Calculated properties

Formula; Space group; Case; Method; Remark; Result
OsSiAsP; Pnma; -; G₀W₀@r2SCAN (with r2SCAN's spin-orbit coupling added); -; "theoretical direct bandgap Eg,dir (G0W0 with SOC) 1.23 eV; theoretical energy difference between the lowest direct and fundamental quasiparticle gaps (G₀W₀ including spin–orbit coupling) 0.25 eV"
t-HfO2; -; (103) facet; DFT-r2SCAN; -; E_surf 1.35 J/m2
Be2AsN3; Cmc21, orthorhombic; (021) facet; DFT-r2SCAN; may be polar; E_surf 2.18 J/m2
GaO(NH2); Pmm2, orthorhombic; -; r2SCAN+rVV10; -; "density 3.98 g cm⁻³; formation energy with respect to competing phases 63 meV per atom; crystal binding energy relative to isolated atoms 4.01 eV per atom"